Computed values

| Formula | Space group | Functional | Remark | Energy of formation [eV/atom] |
|---|---|---|---|---|
| Ge4SSe2Te | No. 12 | PET-OMAD-S (machine-learned potential) | - | -0.19 |
| NiSi2P3 | No. 44 | MACE-MPA-0 (machine-learned potential) | - | -0.29 |
| SrSbS2Cl | No. 12 | PBEsol | - | -1.30 |
| SrSnS2 | No. 123 | r2SCAN | - | -1.45 |
| Hf2Sb | I4/mmm | HSE06 | doubtful: it includes the strain energy of another functional's geometry | -0.48 |
| Ba2SrCaS4 | P2/m | MACE-MPA-0 (machine-learned potential) | - | -2.08 |
| Na2TlPSe4 | No. 121 | MACE-MPA-0 (machine-learned potential) | - | -0.61 |
| Na2PtI2Br4 | No. 2 | rVV10 | - | -1.09 |
| Cs3KH4O4 | P1 | SevenNet-l3i5 (machine-learned potential) | - | -1.28 |
| AgZnVO4 | No. 82 | r2SCAN+rVV10 | - | -1.79 |
| MgZnCdS3 | No. 1 | r2SCAN | - | -1.15 |
| Ga4SSe3Te2 | No. 160 | rVV10 | - | -0.32 |